Simulation summary

Q: What does r²SCAN+U give for BaCoGe2O6 (space group Pmmm)?
A: The magnetization M is 0.00 μB per atom.

Q: What does PBEsol, for the best-conducting or the mean polarisation give for CaLuPd2 (space group Fm-3m) (wavelength: 633, thickness: 10)?
A: The lowest plasmon energy for the most conductive or the average polarisation is 10.35 eV.

Task: estimate the r2SCAN result for Ba2PdH4 (space group I4/mmm).
Answer: magnetization M 0.00 μB per atom

Task: estimate the linear response in r²SCAN result for Mg3B4 (space group Immm).
Answer: λ_ep 0.28